With r²SCAN, we obtain for the 180° domain wall on (010) in polar orthorhombic (Pca21) HfO2 (with the tetragonal pattern kept and the polar layers in register, strained across the polar axis by +3% along a and 0% along b) (remark: not checked against measurements) an areal energy density of the domain wall of 278.5 mJ/m², a barrier to translate the whole wall by one step with each O remaining in its original cation tetrahedron of 125.8 mJ/m² and a polarisation change across the wall, with oxygen remaining in its cation tetrahedron of 87.3 μC cm⁻².

With HSE06 on r2SCAN+rVV10 geometries, we obtain for the 180° domain wall on (100) in polar orthorhombic (Pca21) ZrO2 (with the tetragonal pattern kept and the polar layers in register, at -1% biaxial strain across the polar axis) (remark: not checked against measurements) an areal energy density of the domain wall of 188.4 mJ/m² and a barrier to translate the whole wall by one step with each O remaining in its original cation tetrahedron of 64.5 mJ/m².